compound, space group, system, functional, remark, result
CH3CHCHC(CH3)O* on Al/Cu-terminated θ-CuAl2(101), -, -, optB88-vdW//rev-vdW-DF2, the same calculation in rev-vdW-DF2 missed its lab check on binding energies, "harmonic ΔG_ads at 200 °C, 10 Pa -0.41 eV; harmonic ΔG_ads at 300 °C, 10 Pa -0.12 eV; harmonic ΔG_ads at 400 °C, 10 Pa 0.17 eV"
SnF4(001) surface, -, "reaction Sn* + 4 F* + 3 CH3COOH(g) → Sn vacancy + SnF(CH3COO)3(g) + 3 HF(g) at a top Sn atom (originally bonded to 6 F), 1.65 nm² cell", ωB97M-V//r2SCAN+rVV10, r2SCAN+rVV10 missed its lab check on which materials etch, ΔE_rxn per atom removed (overall reaction) 3.60 eV
monoclinic HfO2, "P21/c, no. 14", "W on the Hf site adjacent to Sc on the Hf site, charge 0, spin 1/2, about C1 symmetry, nucleus: Sc with 7 O at 2.05 to 2.31 Å, part of the defect, 3.26 Å from the atom with the most spin", PBEsol on HSE06 geometries, not checked against measurements, eQV_zz/h at the ⁴⁵Sc nucleus -12.8 MHz
interstitial H near the interface of monoclinic HfO2(001) on amorphous SiO2, -, "0.2 Å into the amorphous SiO2 from interface 2, bonded to 1 O at charge +2, bonded to 1 Hf + 1 Si at charge -1", HSE, one site in one model, "net spin magnetic moment in charge state -1 0.00 μB; nearest-neighbour distance of the H atom (H–Si), q = -1 1.505 Å; IAO charge of the H atom, charge state -1 -0.23 e"
amorphous InGaZnO4 of low density (5.24 g/cm³), -, "O atom (neighbours Ga at 1.83 Å (which has 4 O), Zn at 1.88 Å (3 O), Zn at 1.90 Å (3 O); 3.28 Å from the defect) at an O vacancy (charge 0; the missing O was bonded to 1 In and 2 Zn; nearest metals In at 1.7 Å, Zn at 1.7 Å, Zn at 2.9 Å, Ga at 3.1 Å and Ga at 3.3 Å), 1 eV broadening, energy scale calibrated to ZnO's measured peak", r2SCAN with a full core hole, such values missed their lab check; a learned potential made the glass, O K-edge absorption onset at a cross section of 0.25 Mb 532.57 eV; center of mass of the O K-edge XAS spectrum between 528 and 548 eV 538.55 eV; O K-edge NEXAFS peak position (1st of 3) 534.4 eV; energy of the 2nd of 3 maxima in the oxygen K-edge X-ray absorption spectrum 536.6 eV; hν at O K-edge XAS peak 3 of 3 539.5 eV
amorphous GaZnO_x (Ga/Zn = 1/2), -, "O atom (bonded to 1 Ga and 2 Zn at 1.80 to 1.94 Å), defect-free, quenched sample 7", r²SCAN, such values missed their lab check; a learned potential made the glass, ¹⁷O quadrupole coupling constant (C_Q) -3.61 MHz; η (EFG) 0.89
"H/Si(100)-(2×1) (two H per dimer, one on each atom)", -, "one impact of a neutral 5 eV H atom, incident along the normal, aimed at a point 0.1 Å from the highest Si atom, on a line that passes 0.58 Å from H 1.4 Å above the top and 0.10 Å from Si at the top, slab at 0 K, at the moment of the greatest force on the projectile", PBEsol on r2SCAN geometries, "not checked against measurements; one trajectory, not a mean", potential energy change ΔE_pot from the resting slab and far-off projectile 2.44 eV
adsorbate-free Rh(111) surface, -, "ordered monolayer of the alcohol C8H18O (R-OH → RO* + ½ H2, R = octyl), 4.02 molecules per nm², 1 per cell", BEEF-vdW on rev-vdW-DF2 geometries, this kind of calculation missed its lab check; such changes were mostly too negative, ΔWF upon coating -1.87 eV
amorphous InGaO_x (In/Ga = 2/1), -, "Ga atom (bonded to 4 O; 3.02 Å from the defect) at interstitial H (charge -1; as H on metal; nearest metals In at 1.8 Å, In at 1.8 Å, Ga at 3.0 Å, Ga at 3.1 Å and In at 3.3 Å)", HSE06 on r2SCAN geometries, such values missed their lab check; a learned potential made the glass; usually not the lowest form at this charge, gallium-71 quadrupolar coupling C_Q -14.6 MHz
a-InGaZnO (In:Ga:Zn = 4:1:1), -, "O atom (bonded to 4 In; to 3 In without the defect; 3.70 Å from the defect) at an O vacancy (charge +2; the missing O was bonded to 2 In and 1 Zn; nearest metals Zn at 1.9 Å, In at 1.9 Å, In at 2.3 Å, In at 3.1 Å and In at 3.2 Å)", LAK on r2SCAN geometries, such values missed their lab check; a learned potential made the glass, ¹⁷O quadrupole coupling constant (C_Q) 1.98 MHz
α-quartz SiO2, -, "Na in an interstitial position adjacent to Sn on the Si site, charge 0, spin 1/2, about C1 symmetry, nucleus: O with 2 Si at 1.61 to 1.62 Å, 3.46 Å from the atom with the most spin", HSE, -, isotropic ¹⁷O hyperfine constant A_iso -14.0 MHz; anisotropic ¹⁷O hyperfine coupling constant b (A∥ = a + 2b) -1.73 MHz; eQV_zz/h at the ¹⁷O nucleus -5.43 MHz; quadrupole asymmetry parameter 0.22; Voronoi atomic spin population ρ 0.032 electrons; integrated s spin density inside the atomic PAW sphere 0.002 electrons
dissociation of adsorbed NiHCl into NiCl* and H* on Al-terminated NiAl(100), -, -, optB88-vdW//rev-vdW-DF2, this method puts whole depositions too far uphill, ΔE_r (each adsorbed species calculated separately) 0.14 eV
reaction SiHCl3* → SiCl3* + H* on Si-terminated PtSi(011) (axes b < a < c) precovered with 3.8 CH3 per nm², -, 1.58 nm² cell, rev-vdW-DF2, this method missed its lab check on clean surfaces' barriers, "forward barrier E_a,fwd, referenced to the adsorbed reactant 0.20 eV; E_a,app (from the gas-phase reactant) -0.28 eV; difference in gas-referenced transition-state energy between the covered and clean surfaces (covered − clean) -0.21 eV"
C on Si's site near the interface of nitrided SiO2 on the polar faces of 4H-SiC, -, "0.7 Å into the 4H-SiC from interface 1, the Si face, (0001), of 4H-SiC against nitrided SiO2, at a site bonded to 3 C + 1 N", HSE, one site in one model, "net spin magnetic moment in charge state -1 1 μB; closest-neighbor bond length of the C atom, to another C, charge state -1 1.569 Å; IAO charge of the C atom, charge state -1 0.01 e; largest local magnetic moment by Hirshfeld analysis, on C, charge state -1 0.48 μB"
the gas-phase dissociative ionization e⁻ + PtCl2(cod) → PtCl(cod) + Cl⁺ + 2 e⁻, -, "cod: 1,5-cyclooctadiene", ωB97M-V//ωB97X-D3(BJ), not checked against measurements, minimum energy thermochemically required for the reaction at 0 K 16.61 eV
interstitial O near the a-Al2O3/a-InGaZn4O7 interface, -, "0.1 Å into the amorphous Al2O3 from interface 1, bonded to 2 O at charge +2, bonded to 2 Al + 3 Zn at charge -2", HSE, one site in one model; shallow levels aren't counted; includes a wider rearrangement of the stack; the defect moves or rebonds away from this site, energetically favored charge state with the Fermi level at the top of the valence band of amorphous InGaZn4O7 2 e; stable charge state with the Fermi level at the conduction band minimum of a-InGaZn4O7 -2 e